DFT results

PBEsol run on Tl3O4 (space group Fd-3m) finished: volumetric mass density = 10.02 g/cc, energy relative to competing phases = 18 meV/atom, N(EF) = 0.24 per eV per atom